With CCSD(T)//ωB97X-D3(BJ), we obtain for gaseous GeHBr3 (name: tribromogermane) a vertical ionisation energy (VIE) of 10.79 eV.